{"compound": "HfB₂", "space_group": "No. 191", "system": "Co in solid solution, element-rich limits at μi = μi(pure element) or where a vacancy formation energy reaches zero, other compounds neglected", "method": "RPBE on r2SCAN geometries", "remark": "the same calculation in r2SCAN missed its lab check; may not be converged with the cell's size; this route is in doubt", "equilibrium Ea for Hf-vacancy-assisted diffusion from the ground-state site, Hf-rich [eV]": 11.89, "equilibrium activation energy for diffusion by the Hf vacancy mechanism, relative to its most stable site (B-rich limit) [eV]": 5.87}
{"compound": "In-Ga-O in the amorphous phase (In:Ga at. ratio 3:1)", "system": "O atom (bonded to 2 In and 1 Ga; to 3 In and 1 Ga without the defect; 3.07 Å from the defect) at an O vacancy with one H 3.7 Å away (charge -1; as H on metal; the missing O was bonded to 2 In and 1 Ga; the metals nearest to the vacant site are In at 2.0 Å, In at 2.0 Å, In at 3.4 Å, In at 3.4 Å and In at 3.5 Å)", "method": "r2SCAN meta-GGA", "remark": "such values missed their lab check; a learned potential made the glass; metals trap two of the electrons, and in HSE06 such forms are almost never as stable as charge +1", "electric quadrupole coupling constant C_Q of the O-17 nucleus [MHz]": 4.12, "η (EFG)": 0.47}
{"compound": "Mo solute occupying a host-atom site in the Σ5 (210)/[001] symmetric tilt GB of fcc Cu", "system": "one molybdenum atom for every 0.14 nm² of grain boundary, elongated normal to it at 0 K with transverse dimensions constrained, 30-site bicrystal of least width 3.6 Å, boundaries separated by 12 Å, strain based on the clean bicrystal's length, positive values tensile", "method": "r2SCAN meta-GGA", "normal stress σn (ε = 18%) [GPa]": 19.0, "normal stress σn (ε = 21%) [GPa]": 20.2, "normal stress σn (ε = 24%) [GPa]": 20.9, "normal stress σn (ε = 25.5%) [GPa]": 21.1, "normal stress σn (ε = 26.25%) [GPa]": 21.1}
{"compound": "polar orthorhombic ZrO₂ (space group 29) with cation-site Tm at 6.25% and compensating O vacancies on 1.56% of the O sublattice", "system": "unstressed, one Zr₃₀Tm₂O₆₃ SQS, +P to −P along the lowest unconstrained path located, 32 f.u. switched", "method": "DFT (PBEsol)", "remark": "not checked against measurements", "energy barrier for polarization reversal [meV per formula unit]": 26.5}
{"compound": "amorphous In-Zn oxide (In:Zn = 1:5)", "system": "Zn atom (neighbours O at 1.97, 1.98 and 1.99 Å; H at 1.66 Å; nearest metal Zn at 2.80 Å; 1.66 Å from the defect) at interstitial H (charge -1; as H on metal; nearest metals Zn at 1.7 Å, Zn at 1.7 Å, Zn at 2.9 Å, Zn at 3.1 Å and Zn at 3.2 Å)", "method": "LAK on r2SCAN geometries", "remark": "such values missed their lab check; a learned potential made the glass; usually not the lowest form at this charge", "⁶⁷Zn quadrupolar coupling constant C_Q [MHz]": 12.5, "η (EFG)": 0.44}
{"compound": "clean AlN(10-10) surface", "system": "recoil ejection of Al from the surface, kick 50° from the outward normal at a random open azimuth to the Al atom with 3 Al-N bonds to the surface, 0.21 Å below the highest atom, 0.93 nm² cell at 0 K", "method": "r2SCAN molecular dynamics", "remark": "not checked against measurements", "estimated kinetic energy remaining in the outward motion of Al once free of the surface, given a recoil of 22.91 eV [eV]": 0.23, "estimated kinetic energy remaining in the outward motion of Al once free of the surface, given a recoil of 24.17 eV [eV]": 0.71, "estimated kinetic energy remaining in the outward motion of Al once free of the surface, given a recoil of 26.02 eV [eV]": 1.65}
{"compound": "silicon (100) (clean p(2×2) buckled-dimer starting surface, added fluorine coverage 13.5 nm⁻²)", "system": "one impact of a neutral 35 eV Ar atom, θ = 0°, aim point 0.1 Å from the topmost Si atom, impact parameters 1.30 Å to F at 0.8 Å above the top and 1.50 Å to F at 0.6 Å above the top, T = 0 K, depth positive below the host's topmost atom and negative above", "method": "r2SCAN molecular dynamics", "remark": "one trajectory, not a mean", "instantaneous depth of the bombarding particle 53 fs into the trajectory [Å]": -1.53, "instantaneous depth of the bombarding particle 73.4 fs into the trajectory [Å]": -2.07, "instantaneous depth of the bombarding particle 92.7 fs into the trajectory [Å]": -2.64, "instantaneous depth of the bombarding particle 111.5 fs into the trajectory [Å]": -3.22}
{"compound": "a free-standing (001) film of 6 cation layers cut from polar orthorhombic (Pca21) Hf0.5Zr0.5O2", "system": "polar axis c, Hf and Zr in alternate planes, 1×2 cell, with 2 × (OH⁻ added on the positive face and H⁺ added on the negative face), doped with 2 Sm for Hf and 1 O vacancy per 53 Å² cell, dopants in the outermost cation layer at the polarization's positive face", "method": "r2SCAN+rVV10", "remark": "not checked against measurements; includes a lasting rearrangement of the host; sensitive to the arrangement of H; the k-mesh can miss a band edge; 4f levels left out", "surface ionization energy at the positive end of the polarization [eV]": 6.24, "ionization energy of the negative polar surface [eV]": 5.55, "electron affinity of the positive polar surface [eV]": 2.37, "electron affinity χ of the negatively poled surface [eV]": 1.68, "computed energy gap (counting any surface states) [eV]": 3.87}
{"compound": "transition state no. 3 for the aqueous cleavage of the Ti-O bond in the Ti(OH)₃-OTi(OH)₃ cluster model of TiO₂ by H₂O₂ (O-O bond not cleaved)", "system": "3 further explicit waters, etchant at 1 mol/L, a path on which the metal first binds the new group; at this point: H transfer", "method": "B3LYP-D4/C-PCM", "length of the Ti–O bond to the leaving group [Å]": 1.796, "magnitude of the imaginary wavenumber [cm⁻¹]": 744}
{"compound": "monoclinic ZrO₂", "space_group": "No. 14", "system": "C–Ga defect pair (C_O–Ga_Zr), q = +2, S = 1/2, 3-fold coordinated O site with a mean Zr–O distance of 2.09 Å, approximate C1 symmetry", "method": "DD-PBE0 on HSE06 geometries", "total carbon spin population [electrons]": 0.47, "total gallium spin population [electrons]": 0.03, "total oxygen spin population [electrons]": 0.29, "total zirconium spin population [electrons]": 0.20}
{"compound": "cubic Y₂O₃", "system": "Zr–Zr defect pair (Zr_Y–Zr_Y), -1 charge state, spin-1/2, at Y sites with 6 and 6 O neighbors at average distances of 2.28 and 2.28 Å respectively, near-C1 symmetry", "method": "HSE06 hybrid DFT", "total oxygen spin population [electrons]": 0.35, "total yttrium spin population [electrons]": 0.19, "total zirconium spin population [electrons]": 0.46}
{"compound": "the second transition state in the aqueous cleavage of the Si-O bond of SiH2(GeH3)-OH (a cluster model of SiGe) by water (helped by H3PO4)", "system": "3 further explicit waters, etchant at 1 mol/L, associative path; at this point: Si-O breaks and H transfer", "method": "ωB97M-V/SMD//B3LYP-D4", "Si(central)–O(leaving) Wiberg index": 0.18, "central Si atomic charge (IAO) [e]": 0.83, "IAO charge on the leaving O [e]": -0.75}
{"compound": "cristobalite-like GeSe2", "space_group": "I-42d", "system": "vanadium (V, which isn't a vacancy) on Ge's site", "method": "HSE06 hybrid DFT", "remark": "less sure for a partly filled d or f shell; a charge may not be stable; the host's gap may be too narrow; this method missed its lab check", "(+/0) level relative to the valence band maximum [eV]": 0.06}
{"compound": "polar o-phase ZrO₂ (Pca21, No. 29) with anion-site fractions of 1.56% N and 1.56% H", "system": "zero stress, Zr₃₂O₆₂NH supercell, homogeneous switching with the polar and spacer layers exchanging roles", "method": "DFT-LDA", "remark": "the same calculation in r2SCAN+rVV10 missed its lab check; real films switch at far lower fields", "intrinsic coercive field from max. dE/dP along the path, forward switching [MV/cm]": 10.0, "intrinsic switching field from the maximum slope of the energy path, backward [MV/cm]": 8.4}
{"compound": "Si0.5Ge0.5(100), with OH on each dimer's Si and H on its Ge, on alternate sides of the row", "system": "Zr atom (in C8H25N4Zr; bonded to 4 N, and to O of the surface) of reacted Zr(NMe2)4 (turned into C8H25N4Zr (with H from the slab, on O)), coverage 0.82 per nm²", "method": "HSE06 ΔSCF on r2SCAN+rVV10 geometries", "remark": "not checked against measurements; one random arrangement of the alloy; other products may be lower; less sure, as electrons probably drifted into a level that the hole pulls down; less sure for a transition metal in a compound", "Zr 3d5/2 core-level shift vs. Zr bonded to 4 N in gas-phase Zr(NMe2)4 [eV]": -0.29}
{"compound": "non-crystalline In–Ga–Zn oxide with [In]:[Ga]:[Zn] = 10:1:1", "system": "O atom (bonded to 3 In and 1 Ga; 2.79 Å from the defect) at interstitial H (charge -1; as H on metal; nearest metals In at 1.8 Å, Ga at 2.3 Å, In at 2.9 Å, In at 2.9 Å and In at 3.7 Å)", "method": "HSE06 on r2SCAN geometries", "remark": "such values missed their lab check; a learned potential made the glass; usually not the lowest form at this charge", "electric quadrupole coupling constant C_Q of the O-17 nucleus [MHz]": 5.50}
{"compound": "the reaction CH2CHCHC* → CHCHCHC* + H* on Al/Cu-terminated η2-CuAl(001) (axes b < c < a)", "method": "harmonic transition-state theory on rev-vdW-DF2", "remark": "this method missed its lab check on barriers", "log10(k1/s⁻¹), forward step, T = 200 °C": 3.7, "log10(k1/s⁻¹), forward step, T = 300 °C": 5.3, "log10(k1/s⁻¹), forward step, T = 400 °C": 6.4, "log10 kb (s⁻¹ per site, unit coverages) at 300 °C": 7.8}
{"compound": "Nb_6 on clean β-Mo₂N(001)", "system": "most stable isomer lying flat on the surface", "method": "DFT (PBEsol)", "shortest Nb-Nb distance in the cluster [Å]": 2.49, "shortest adsorbate–N(surface) distance [Å]": 2.01, "cluster net charge from Bader analysis [e]": 1.69, "sum of the Hirshfeld spin moments of the cluster atoms [Bohr magnetons]": 0.0, "E_adh, frozen free-cluster reference (positive = bound) [eV]": 20.87}
{"compound": "hydroxylated rutile SnO2(110), with 4.7 terminal OH and 4.7 bridging OH per nm²", "system": "reaction O-ZnEt* + H2O → O-Zn(OH)* + C2H6 (co-reactant's ligand exchange; following O-H* + ZnEt2 → O-ZnEt* + C2H6; the grafted Zn is bonded to one O and one OH of the surface), 1.29 nm² cell", "method": "r2SCAN+rVV10", "remark": "other bonds change too; sensitive to the slab's thickness", "ZPE contribution to the overall reaction energy, with reactants and products both at infinite separation [eV]": 0.14}
{"compound": "SiO₂/Si₀.₇₅Ge₀.₂₅(001) strained to Si", "system": "Si dangling bond (backed by two Si and one Ge, a model of the Pb1 centre) with P in place of the Si near the interface, within Si₀.₇₅Ge₀.₂₅, 1.0 Å from interface no. 1", "method": "HISS", "remark": "one site in one model; shallow levels aren't counted", "charge state with the lowest formation energy at every Fermi level in the Si₀.₇₅Ge₀.₂₅ gap [e]": 0.00}
{"compound": "α-Al₂O₃(0001) hydroxylated to 15.3 bridging OH/nm²", "system": "reaction O-H* + (O)2Zr(NEtMe)2* → (O)3Zr(NEtMe)* + HNEtMe (later ligand exchange; following O-H* + Zr(NEtMe)4 → O-Zr(NEtMe)3* + HNEtMe and then O-H* + O-Zr(NEtMe)3* → (O)2Zr(NEtMe)2* + HNEtMe; the grafted Zr is bonded to two O and one OH of the surface), cell area 1.37 nm²", "method": "HSE06-D3(BJ)//r2SCAN+rVV10", "remark": "r2SCAN+rVV10 missed its lab check on barriers", "activation energy Ea [eV]": 0.11, "E(TS) − E(adsorbed products) [eV]": 0.75, "overall barrier Eb (biggest climb from any state to a downstream state, up to and including desorption) [eV]": 0.81}
{"compound": "interstitial Y in amorphous AlN", "system": "charge state +3, EF at midgap, averaged over the lowest-energy site of each cell", "method": "r2SCAN meta-GGA", "remark": "not checked against measurements; a learned potential made the glass", "incorporation energy with respect to bulk Y [eV]": 0.30, "solution energy referenced to the isolated Y atom [eV]": -3.81}
{"compound": "In-Zn-O in the amorphous phase (In:Zn at. ratio 1:2)", "system": "Zn atom (bonded to 4 O; 3.99 Å from the defect) at interstitial H (charge -1; as H on metal; nearest metals Zn at 1.7 Å, Zn at 2.0 Å, In at 2.0 Å, In at 2.8 Å and Zn at 3.3 Å)", "method": "r2SCAN meta-GGA", "remark": "not checked against measurements; a learned potential made the glass; it may ionize in a larger cell; usually not the lowest form at this charge; without the cell's charged background, about 0.2 eV higher per unit of positive charge; with the core hole its sign may differ", "Zn 1s binding energy shift in the initial-state approximation, relative to the Zn mean in the pristine film [eV]": 0.09, "defect-induced initial-state shift in the Zn 1s binding energy of the same atom [eV]": -0.15}
{"compound": "monoclinic HfO₂", "space_group": "No. 14", "system": "W–H defect pair (W_Hf–Hᵢ), charge +1, spin 1, about C1 symmetry, nucleus: Hf with 7 O at 2.04 to 2.25 Å, 3.36 Å from the atom with the most spin, the lower in isotropic coupling's size of 2 such", "method": "PBEsol on HSE06 geometries", "remark": "hardly checked against measurements for such a metal; the isotropic part lacks core polarization", "A_iso(¹⁷⁷Hf) [MHz]": 8.18, "dipolar ¹⁷⁷Hf hyperfine coupling constant T (A∥ = a_iso + 2T) [MHz]": 0.27}